First-principles data

According to r²SCAN+rVV10, an isolated Mn adatom on Mo(110) under 1.5% biaxial compressive strain has a distance to the nearest Mo atom (at the easiest hop's saddle) of 2.58 Å, a height above the clean surface's outermost atom (at the easiest hop's saddle) of 2.15 Å, a Bader charge (at the easiest hop's saddle) of 0.29 e and a magnitude of its Hirshfeld spin moment (at the easiest hop's saddle) of 4.46 μB.